DFT results

Formula & Symmetry & System & Functional & Remark & Result \\
\hline
ordered VS0.5Se1.5 & Pmn2_1 & (001) biaxial strain, ε∥ = +3%, ε⊥ = 0 & rev-vdW-DF2 & - & spin polarization around the Fermi energy 18.38 %; largest atomic spin magnetic moment 0.803 μB; elastic strain energy 13.97 meV/atom; average in-plane stress (tensile positive) 3.816 GPa \\
CoZr2As2 & P6_3/mmc & - & PBEsol & doubtful & spin polarization around the Fermi energy -25.91 % \\
Ni7Ta & Fm-3m & uniaxially strained by -3% along [110] & r2SCAN-L & doubtful & spin polarization around the Fermi energy -48.23 %; largest atomic spin magnetic moment 0.738 μB \\
Co2La & Fd-3m & ferromagnetic & r2SCAN & doubtful & spin polarization around the Fermi energy -48.83 % \\
MnCr6Al6 & Immm & - & WC & doubtful & spin polarization around the Fermi energy 8.99 % \\
Fe7Co & Fm-3m & - & r2SCAN+rVV10 & - & spin polarization around the Fermi energy -71.95 %; largest atomic spin magnetic moment 2.899 μB \\
FeRh4La2As3 & P-4m2 & - & HSE06 & doubtful & spin polarization around the Fermi energy -32.62 %; largest atomic spin magnetic moment 3.303 μB \\
Fe6TiGe4Si2 & P6/mmm & uniaxially strained by +1.5% along [1-100] & HSEsol & - & spin polarization around the Fermi energy 4.46 % \\
PtCo4Fe & P6/mmm & +1.5% shear, axes [0001] and [11-20] & r2SCAN+rVV10 & - & spin polarization around the Fermi energy -63.68 %; largest atomic spin magnetic moment 3.049 μB; elastic strain energy 0.150 meV/atom; shearing stress 0.209 GPa \\
Sn4Au4EuSr & P4mm & - & PBEsol & - & spin polarization around the Fermi energy 54.82 %; largest atomic spin magnetic moment 6.566 μB \\
Pd2Co3Pt2Ni & I-4m2 & +0.75% biaxial strain in the (100) plane & HSE06 & - & spin polarization around the Fermi energy -38.13 %; largest atomic spin magnetic moment 2.493 μB \\
ZrMn6Ge6 & P6/mmm & spins parallel & r2SCAN & doubtful & spin polarization around the Fermi energy -7.86 % \\
PdPtFe4 & F-43m & parallel spins & PBEsol & doubtful & spin polarization around the Fermi energy 2.98 % \\
InZnEu & Imm2 & +0.8% (001) biaxial strain & PBEsol & - & spin polarization around the Fermi energy 72.20 %; largest atomic spin magnetic moment 6.819 μB; elastic strain energy 0.848 meV/atom; average in-plane stress (tensile positive) 0.690 GPa \\
Al5IrNiCo2Ru & Amm2 & - & r2SCAN+rVV10 & - & spin polarization around the Fermi energy 37.56 %; largest atomic spin magnetic moment 0.552 μB \\
CuGeF6 & R-3 & - & BEEF-vdW & - & spin polarization around the Fermi energy -99.91 %; largest atomic spin magnetic moment 0.777 μB \\
V4O9 & Pnma & +1.5% [010] uniaxial strain, lateral dimensions fixed & r2SCAN & - & spin polarization around the Fermi energy 94.33 %; largest atomic spin magnetic moment 1.013 μB; elastic strain energy 2.536 meV/atom; uniaxial stress (tension positive) 4.713 GPa \\
Ni7W & Fm-3m & uniaxially strained by +1.6% along [111] & PBEsol & doubtful & spin polarization around the Fermi energy -8.12 %; largest atomic spin magnetic moment 0.154 μB \\
Ga5FeU & I4/mmm & - & PBEsol & doubtful: the cells may differ in a second way, such as a distortion that only some of them made, so their differences needn't come from the stated change & spin polarization around the Fermi energy -2.43 % \\
SnCrSrPbO6 & F-43m & - & SCAN & - & spin polarization around the Fermi energy 100 %; largest atomic spin magnetic moment 2.032 μB \\
VInF6 & Fm-3m & - & AM05 & - & spin polarization around the Fermi energy 100 %; largest atomic spin magnetic moment 1.862 μB \\
CoNi5Cu4 & P4/mmm & -2.4% uniaxial strain along [100], other dimensions held & PBEsol & doubtful & spin polarization around the Fermi energy -31.61 %; elastic strain energy 7.353 meV/atom \\
Cu4AuU & F-43m & uniaxially strained by +0.8% along [001] & PBEsol & not the ground state; doubtful & spin polarization around the Fermi energy 79.97 % \\
AlCo2Mn & P4/mmm & - & r2SCAN & - & spin polarization around the Fermi energy 35.99 %; largest atomic spin magnetic moment 3.114 μB; energy relative to the ordered Fm-3m structure 28.89 meV/atom \\